formula	system	functional	remark	result
low-density amorphous structure of InGaZnO₄ at 5.24 grams per cubic centimetre	Zn atom (neighbours O at 1.86, 2.06 and 2.08 Å; H at 1.59 Å; nearest metal In at 2.96 Å; 1.59 Å from the defect) at interstitial H (charge -1; as H on metal; nearest metals Zn at 1.6 Å, Zn at 1.7 Å, In at 3.3 Å, Zn at 3.4 Å and Zn at 3.4 Å)	r2SCAN	not checked against measurements; a learned potential made the glass; usually not the lowest form at this charge; without the cell's charged background, about 0.2 eV higher per unit of positive charge; with the core hole its sign may differ	initial-state Zn 1s binding-energy shift (relative to its element's mean in the defect-free film) 0.36 eV; initial-state Zn 1s binding-energy shift (relative to the same atom without the defect) 0.03 eV
amorphous mixed oxide of indium, gallium and zinc in the atomic proportions 5:1:6	Zn atom (bonded to 4 O; 1.90 Å from the defect) at an O vacancy holding one H (charge -1; as H on metal; the missing O was bonded to 1 In, 1 Ga and 2 Zn; nearest metals Zn at 1.9 Å, Ga at 1.9 Å, In at 2.2 Å, Zn at 2.3 Å and Zn at 3.4 Å)	r2SCAN	not checked against measurements; a learned potential made the glass; it may ionize in a larger cell; metals trap two of the electrons, and in HSE06 such forms are almost never as stable as charge +1; without the cell's charged background, about 0.2 eV higher per unit of positive charge; with the core hole its sign may differ	initial-state Zn 1s binding-energy shift (relative to its element's mean in the defect-free film) 0.26 eV; initial-state Zn 1s binding-energy shift (relative to the same atom without the defect) 0.22 eV
amorphous mixed oxide of indium, gallium and zinc in the atomic proportions 1:3:6	Zn atom (bonded to 4 O; 3.54 Å from the defect) at an O vacancy holding two H (charge 0; as two H on metals; the missing O was bonded to 1 In, 1 Ga and 1 Zn; nearest metals Ga at 2.2 Å, Zn at 2.2 Å, In at 2.3 Å, Zn at 3.3 Å and Zn at 3.5 Å)	r2SCAN	not checked against measurements; a learned potential made the glass; with the core hole its sign may differ	initial-state Zn 1s binding-energy shift (relative to its element's mean in the defect-free film) -0.08 eV; initial-state Zn 1s binding-energy shift (relative to the same atom without the defect) -0.01 eV
amorphous mixed oxide of indium, gallium and zinc in the atomic proportions 1:1:4	Zn atom (bonded to 4 O; 3.51 Å from the defect) at interstitial H (charge -1; as H on metal; nearest metals Zn at 1.6 Å, Zn at 1.8 Å, In at 2.9 Å, Zn at 3.0 Å and In at 3.3 Å)	r2SCAN	not checked against measurements; a learned potential made the glass; usually not the lowest form at this charge; without the cell's charged background, about 0.2 eV higher per unit of positive charge; with the core hole its sign may differ	initial-state Zn 1s binding-energy shift (relative to its element's mean in the defect-free film) -0.24 eV; initial-state Zn 1s binding-energy shift (relative to the same atom without the defect) -0.06 eV
amorphous In-Zn-O with In:Zn = 1:3	Zn atom (bonded to 4 O; 3.90 Å from the defect) at interstitial H (charge -1; as H on metal; nearest metals Zn at 1.7 Å, Zn at 1.7 Å, In at 2.6 Å, Zn at 2.8 Å and Zn at 3.0 Å)	r2SCAN	not checked against measurements; a learned potential made the glass; usually not the lowest form at this charge; includes a lasting rearrangement of the glass; without the cell's charged background, about 0.2 eV higher per unit of positive charge; with the core hole its sign may differ	initial-state Zn 1s binding-energy shift (relative to its element's mean in the defect-free film) -0.25 eV; initial-state Zn 1s binding-energy shift (relative to the same atom without the defect) -0.12 eV
amorphous In-Ga-Zn oxide (In:Ga:Zn = 2:1:1)	Zn atom (bonded to 4 O; 3.78 Å from the defect) at an O vacancy holding one H (charge +1; as H on metal; the missing O was bonded to 1 In, 1 Ga and 1 Zn; nearest metals Zn at 1.7 Å, In at 2.1 Å, Ga at 2.5 Å, Ga at 3.0 Å and Zn at 3.6 Å)	r2SCAN	not checked against measurements; a learned potential made the glass; includes a lasting rearrangement of the glass; without the cell's charged background, about 0.2 eV higher per unit of positive charge; with the core hole its sign may differ	initial-state Zn 1s binding-energy shift (relative to its element's mean in the defect-free film) -0.13 eV; initial-state Zn 1s binding-energy shift (relative to the same atom without the defect) -0.21 eV
amorphous mixed oxide of indium, gallium and zinc in the atomic proportions 1:3:2	Zn atom (neighbours O at 1.89, 1.97, 2.00 and 2.01 Å; nearest metal In at 2.94 Å), defect-free, quenched sample 1	r2SCAN	not checked against measurements; a learned potential made the glass	initial-state Zn 1s binding-energy shift (relative to its element's mean in the defect-free film) -0.17 eV
amorphous Ga-Zn-O with Ga:Zn = 1:5	Zn atom (bonded to 4 O; 3.97 Å from the defect) at an O vacancy holding two H (charge +2; as one H on metal and a hydroxyl; the missing O was bonded to 4 Zn; nearest metals Zn at 2.1 Å, Zn at 2.2 Å, Zn at 2.3 Å, Zn at 2.8 Å and Zn at 3.7 Å)	r2SCAN	not checked against measurements; a learned potential made the glass; without the cell's charged background, about 0.2 eV higher per unit of positive charge; with the core hole its sign may differ	initial-state Zn 1s binding-energy shift (relative to its element's mean in the defect-free film) 0.15 eV; initial-state Zn 1s binding-energy shift (relative to the same atom without the defect) 0.07 eV